With DFT (r2SCAN), we obtain for Ta3Ru [Fm-3m] (remark: without LO-TO splitting) a highest Γ-point phonon frequency of 189 1/cm.

With DFT (LDA), we obtain for HfCd [P4/nmm] (in the HfAg lattice) a DOS near EF (about ±0.2 eV) of 0.774 states/eV per atom and a Fermi-surface average of vF of 3.688 10⁵ m/s.